Computed values

K4Y3BiO8 in R-3m was studied in r2SCAN, where its nearest neighbours (Y–O) equals 2.31 Å, its nearest neighbours (Bi–O) equals 2.40 Å and its nearest neighbours (K–O) equals 2.73 Å.

Within r²SCAN+U, Ca4MnO5 in No. 87 is found to have a nearest neighbours (Mn–O) of 2.29 Å and a nearest neighbours (Ca–O) of 2.34 Å.

Within r²SCAN shifted to the HSE06 gap, Na3Np2VN6 in C2/m is found to have an onset of direct absorption at 10 per μm of 1.48 eV and an efficiency of an ideal solar cell 0.5 μm thick by direct absorption of 31.5 %.

Gd2SnI2 in P-3m1 was studied in r²SCAN+rVV10, where its shear modulus equals 13.1 GPa, its Young's modulus equals 33.2 GPa, its Poisson ratio equals 0.27, its density equals 6.34 g/cm³, its hydrostatic bulk modulus equals 22.8 GPa and its universal anisotropy index equals 0.95.

Na5Ce3Se8 in No. 166 was studied in r²SCAN+rVV10, where its net moment equals 0.06 μB per atom.

Within r2SCAN, La3W2N6 in No. 139 is found to have a volume of 14.6 Å³ per atom.

LaPtZn4 in No. 51 was studied in r2SCAN, where its electrons per atom (filled shells, La 5d) equals 2.8, its band centre from the Fermi level (filled shells, La 5d) equals -2.08 eV, its electrons per atom (filled shells, La 4f) equals 0.2, its band centre from the Fermi level (filled shells, La 4f) equals -1.56 eV, its electrons per atom (filled shells, Pt 5d) equals 9.2 and its band centre from the Fermi level (filled shells, Pt 5d) equals -3.70 eV.

Within r2SCAN, La2YAg3 in No. 123 is found to have a width of hyperbolic range of 0.00 eV and a mean interband ε2 from 800 to 2500 nm of 27.

Within r²SCAN+rVV10, K3Gd3P4S16 in No. 15 is found to have a magnetisation of 0.37 T.

Ra2Cu2PaSe5 in No. 12 was studied in r²SCAN+rVV10, where its energy of formation equals -1.53 eV per atom.

K2CaCl4 in Pbam was studied in r²SCAN+rVV10, where its field gradient Vzz (K) equals -1.24 ×10²¹ V/m², its field gradient's asymmetry (K) equals 0.89, its quadrupole coupling size (K) equals 1.80 MHz, its highest NQR line (K) equals 1.01 MHz, its field gradient Vzz (Ca) equals -1.93 ×10²¹ V/m² and its field gradient's asymmetry (Ca) equals 0.93.

magnetoplumbite-type PbGa12O19 was studied in r2SCAN, where its energy above hull equals 6 meV/atom, its cohesive energy equals 4.87 eV/atom, its density equals 6.73 g/cm³ and its formation energy with spin-orbit coupling equals -2.017 eV/atom.

Within r2SCAN, Ir9In5B4 in No. 189 is found to have a states at Fermi level with spin-orbit coupling of 0.35 per eV per atom.

Mo2Sb2O11 in R-3m was studied in HSE06, where its computed least direct gap equals 3.85 eV, its computed band gap with spin-orbit coupling equals 3.86 eV and its computed least direct gap with spin-orbit coupling equals 3.86 eV.

Within r2SCAN, NiCuAuZn in No. 216 is found to have an electrons per atom (filled shells, Ni 3d) of 9.0, a band centre from the Fermi level (filled shells, Ni 3d) of -1.31 eV, an electrons per atom (filled shells, Cu 3d) of 9.8, a band centre from the Fermi level (filled shells, Cu 3d) of -2.93 eV, an electrons per atom (filled shells, Au 5d) of 9.7 and a band centre from the Fermi level (filled shells, Au 5d) of -5.16 eV.

Within r2SCAN, ordered NiSn0.5Ge0.5 in No. 187 is found to have an absorption of a small sphere in water (400 to 700 nm) of 17 μm²/μm³ and an absorption of a small sphere in water (700 to 1350 nm) of 5.8 μm²/μm³.